We ran transition-state theory on r2SCAN+rVV10 on the reaction O-H* + Ru(PhEt)(Et-chd) → O-Ru(PhEt)(Et-chd·H)* (Ru(PhEt)(Et-chd) = (1-ethyl-1,4-cyclohexadiene)(ethylbenzene)ruthenium) at a full inhibitor layer of butylphosphonic acid (bound by BuPO3H2 + OH* → PC4H10O3* + H2O; 0.7 per nm²) on model SiOCH: methylated a-SiO₂, 2.8 Si-CH₃ nm⁻², 1.4 OH nm⁻² (1.45 nm² supercell, gas pressure 10 Pa) (remark: not checked against measurements; one patch of a glass that a learned potential made; the slab may have a lower form; with estimated vibrations) and found that its k_B T² d ln k/dT for the reaction from the adsorbed state at 250 °C is 1.83 eV, its log10 A (s⁻¹), reaction from the adsorbed state, 250 °C is 12.6, its log10 of the forward rate constant from the adsorbed state (s⁻¹) at 250 °C is -5.0, its log10(k_rev/s⁻¹) at 250 °C is 5.0 and its base-10 logarithm of the per-site forward rate in s⁻¹ at 250 °C, assuming no reverse reaction is -12.6.